Computed values

compound & space group & functional & bulk modulus [GPa] \\
\hline
RbMgIrCl6 & P312 & SevenNet-l3i5 (machine-learned potential) & 23 \\
spinel Mg2VO4 & - & SevenNet-l3i5 (machine-learned potential) & 152 \\